{"compound": "thermal atomic layer deposition of Rh on Rh(111) using CpRh(CO)2 and H2O", "system": "doses: 10 Pa for 2 s then 100 Pa for 10 s, with 5 s purges", "method": "a mean-field microkinetic model on rev-vdW-DF2 (worse than guessing on published processes)", "remark": "this model missed its lab check; the model has no sink for the precursor's carbon, so any that stays limits growth; no growth of Rh, with solid C favoured; that may be false, as this functional puts deposition too far uphill; not yet steady", "net Rh growth per cycle (100 °C) [atoms/nm²]": 0.12}